Calculated properties

cubic Co₂CrSi (110) surface (Fm3̄m, cubic), film thickness 3.9 Å; DFT-PBEsol; magnetic moment: 0.6 μB/atom
monoclinic Mn₂P₂As₃Br₂Cl (Cm, monoclinic); DFT-PBE; magnetic moment: 0.9 μB/atom
orthorhombic V₂NbHfO₈ (Pmmm, orthorhombic); DFT-PBEsol; magnetic moment: 0.2 μB/atom
L12 FeNi₃ (Pm3̄m, cubic); DFT-PBEsol; magnetic moment: 1.2 μB/atom [observed: saturation moment per atom 1.2 μB (Cu3Au type, 0 K, ordered state)]